DFT results

HSE06 gives the (0 1 0) MgMnS₂ surface (Cm) (7.3 Å thin film) (remark: not the ground state) an IP of 6.19 eV.
HSE06 gives a sheet of PbZnTe2 (P63mc) (3 layers) (remark: doubtful) an IP of 5.03 eV.
PW91 gives the (001) surface of ScLuO3 (C2/m) (17.6 Å film) an IP of 6.15 eV.
PBEsol predicts that the (001) surface of NaH (Fm-3m) (7.2 Å film) has an IP of 4.11 eV.
HSE06 predicts that the (11-20) O3-sodium cobalt oxide surface (R-3m) (10.1 Å thin film) has an IP of 4.88 eV.
HSE06 gives a 2D slab of BiSbSe₂Te (R3m) (1-layer) (remark: doubtful) an IP of 5.91 eV.
r2SCAN gives the (1 1 0) surface plane of barium yttrium tantalate (Ba₂YTaO₆) (Fm-3m) (11.9 Å thin film) an IP of 5.39 eV.
PBE+D3(BJ) gives a 2D slab of Cd₂ZnCl₆ (C2/m) (1-layer) an IP of 7.91 eV.